Calculated properties

When interstitial H neighboring a Ga monovacancy (H_i–V_Ga) in gallium antimonide (GaSb) (charge -2, atom: Sb with 1 H at 1.70 Å and 3 Ga at 2.65 to 2.66 Å, 1.7 Å from the defect) is calculated with r2SCAN ΔSCF (remark: such values missed their lab check, which had only other elements; one k-point can split like atoms by about 0.3 eV), the Sb 3d XPS chemical shift relative to the defect-free host is -0.03 eV, the initial-state Sb 3d binding-energy shift with respect to the pristine crystal is -0.17 eV and the screening contribution to the Sb 3d binding-energy shift with respect to the pristine crystal is 0.14 eV.